Computed values

compound, space group, method, formation energy from the elements [eV atom⁻¹]
Zr2NiP, P21/m, DFT-r2SCAN, -1.1
MgHgZn2Se4, "I-42m, tetragonal", HSEsol, -0.8
Ta6NbW3, "P21/m, monoclinic", DFT-r2SCAN, -0.1
Ti3VMo, C2/m, DFT-r2SCAN, 0.0
antiperovskite Co3ZnN, -, DFT-r2SCAN, 0.0
langasite-type La3Zn3Ge2SbO14, -, DFT-r2SCAN, -2.4
DyOBr, "R-3m, rhombohedral", vdW-DF3-opt2, -3.1
MgCd3Se4, "P-43m, cubic", r2SCAN+rVV10, -0.9
AgGeSiP3, "Cm, monoclinic", DFT-HSE06, -0.1
NaB3, "P4/mbm, tetragonal", DFT-HSE06, -0.1
La2NiSi, "Amm2, orthorhombic", DFT-r2SCAN, -0.6
CaGe, Cmcm, DFT-PBEsol, -0.7
Hg4Se3S, "P3221, trigonal", r2SCAN+rVV10, -0.2
Zn3Bi4Sb2, "P-1, triclinic", r2SCAN+rVV10, 0.1
Ni5ZrO4(BO3)2, "Pmc21, orthorhombic", DFT-r2SCAN, -1.9
AgMgInSe3, "C2221, orthorhombic", r2SCAN+rVV10, -0.8
Ag4TeSe5, "P-1, triclinic", r2SCAN+rVV10, 0.0
Hf2BeB3, "Pmm2, orthorhombic", DFT-r2SCAN, -0.9
Ti3VO8, "C222, orthorhombic", r2SCAN+U+rVV10, -3.0
pyrite-type nickel diarsenide, -, DFT-r2SCAN, -0.3
Y2N, R-3m, r2SCAN+rVV10, -1.3
ZnZr8N4, I4/m, r2SCAN+rVV10, -1.3
TmCoSi2, Cmcm, DFT-r2SCAN, -0.8
Lu5NiPb3, "P-62m, hexagonal", r2SCAN+rVV10, -0.6